Simulation summary

rev-vdW-DF2//r²SCAN+rVV10 run on amorphous HfO2 surface with 6.7 F atoms per nm², reaction MoCl5 → MoCl4* + Cl* at a full inhibitor layer of (dimethylamino)trimethylsilane (bound by SiMe3(NMe2) + F* → C2H6N* + SiC3H9F; 2.5 per nm²), 1.19 nm² supercell (remark: not checked against measurements; a surface atom is drawn up, over an unknown barrier; one patch of a glass that a learned potential made; the slab has a lower form) finished: ΔEr for forming the adsorbed products from the non-interacting reactants = -1.04 eV